First-principles data

Compound & Space group & Case & Functional & Remark & Result \\
\hline
AgCd$_2$GaS$_4$ & I$\bar{4}$2m & at 300 K & DFT (r2SCAN) & - & phonon thermal conductivity 2.3 W/m·K; κ$_L$ (isotopically pure) 2.3 W/m·K; κ$_{lat}$ (grain size 100 nm) 1.3 W/m·K; phononic thermal diffusivity 1.4 mm²/s; isochoric volumetric heat capacity 1.63 MJ/(m³ K); heat-capacity-weighted anharmonic linewidth (% of frequency) 2.1 \\
SrCr$_4$Se$_8$ & R$\bar{3}$m & - & r2SCAN+rVV10 & - & formation energy from the elements -0.97 eV/atom \\
Ba$_2$CuAlF$_9$ & P2$_1$ & - & DFT (r2SCAN) & has imaginary modes; without LO-TO splitting & highest phonon wavenumber at q = 0 (without LO–TO splitting) 669 1/cm \\
alpha-SnO & P4/nmm & - & r2SCAN+rVV10 & - & vibrational contribution to the free energy at 50 K 46 meV/atom; vibrational contribution to the free energy at 100 K 43 meV/atom; vibrational contribution to the free energy at 200 K 28 meV/atom; vibrational contribution to the free energy at 298 K 4 meV/atom; vibrational contribution to the free energy at 600 K -110 meV/atom; vibrational contribution to the free energy at 1000 K -319 meV/atom \\